DFT results

| Formula | Space group | System | Functional | Result |
|---|---|---|---|---|
| TaNO | C2/m | -4.5% uniaxial strain along [001], other dimensions held | DFT (r2SCAN) | mean distance to the nearest neighbour 1.917 Å; shortest distance from Ta to its first shell of neighbours 1.858 Å; longest distance from Ta to its first shell of neighbours 2.286 Å |
| MnZn3Te4 | P-42m | +1.6% biaxial strain in the (110) plane | PET-OMat-S+D3(BJ) (machine-learned potential) | highest zone-centre vibration of the computed cell 211.5 cm⁻¹; energy relative to the unstrained cell 3.790 meV/atom; mean in-plane stress, positive in tension 1.296 GPa |
| RuPt2NiAl4 | Cmmm | - | PET-OMat-S (machine-learned potential) | bulk modulus 182 GPa |
| K2CdGeSe4 | I-4 | - | r2SCAN+SOC | energy of formation -0.94 eV/atom |
| Ta4Nb3 | P6/mmm | - | DFT (PBEsol) | calculated band gap 0.00 eV |
| AuGaSTe | Cc | - | OFR2 | calculated band gap 1.47 eV |
| CsRbNa2Ti2O6 | Amm2 | +3.6% uniaxial strain along [100], other dimensions held | DFT (PBEsol) | lowest optical phonon at the zone centre (negative if imaginary) 38.11 cm⁻¹; mean electronic relative permittivity 3.535; long-wavelength refractive index (mean over directions) 1.880 |
| Cd3Al2Te6 | R3 | - | HISS | calculated smallest direct gap 2.480 eV |